First-principles data

[LDA] ordered CdS0.5Se0.5 in Pmmn, neutral selenium-on-sulfur antisite defect, 32-atom supercell, elemental reference states (remark: doubtful: it includes the strain energy of another functional's geometry): formation enthalpy = 0.20 eV
[LDA] CdCsF6LiRb in F-43m: formation enthalpy = -2.56 eV/atom
[MS-PBEl] intermetallic TaNb4Ga3 in C2/c, neutral missing tantalum atom, 32-atom supercell, elemental reference states (remark: doubtful: it includes the strain energy of another functional's geometry): formation enthalpy = 2.68 eV
[PBEsol+DMFT] intermetallic Hf2ZrFe9 in R-3m, neutral missing iron atom (site 2 of 3), 36 atoms per supercell: largest lasting magnetic moment of any d shell in the paramagnetic regime = 1.094 μB, largest unscreened (instantaneous) d-shell local moment = 2.052 μB